{"formula": "Pd5CuSn2", "sg": "Pmm2, #25", "xc": "MACE-MPA-0 (machine-learned potential)", "lowest zone-centre optic mode frequency (negative when imaginary) [cm-1]": 57.66}
{"formula": "HfZrS2Se2", "sg": "P-3m1", "case": "+1% biaxial strain in the (0001) plane", "xc": "PET-OMAD-S+D3(BJ) (machine-learned potential)", "lowest zone-centre optic mode frequency (negative when imaginary) [cm-1]": 34.72}
{"formula": "platinum diselenide", "case": "ultrathin sheet", "xc": "GFN1-xTB (tight binding)", "lowest zone-centre optic mode frequency (negative when imaginary) [cm-1]": 145.3}
{"formula": "cubic perovskite yttrium orthoaluminate", "xc": "MACE-MPA-0 (machine-learned potential)", "lowest zone-centre optic mode frequency (negative when imaginary) [cm-1]": -47.15}
{"formula": "PdAg4Cd2In", "sg": "R-3m", "xc": "MACE-MPA-0 (machine-learned potential)", "lowest zone-centre optic mode frequency (negative when imaginary) [cm-1]": 43.25}
{"formula": "Sc2AgCu", "sg": "P4mm, #99", "xc": "PBEsol", "lowest zone-centre optic mode frequency (negative when imaginary) [cm-1]": 120.0}
{"formula": "MnCo3", "sg": "P4/mmm", "xc": "PET-OMat-S (machine-learned potential)", "lowest zone-centre optic mode frequency (negative when imaginary) [cm-1]": 190.2}
{"formula": "ZrTiMo2Si4", "sg": "Pmm2", "xc": "PET-OMat-S (machine-learned potential)", "lowest zone-centre optic mode frequency (negative when imaginary) [cm-1]": -49.58}